When CdAsO2F (#129) is calculated with DFT (r2SCAN), the bulk modulus is 54 GPa.
When CuAu-I-type GaSb0.5As0.5 is calculated with DFT (r2SCAN), the formation energy is -0.31 eV per atom.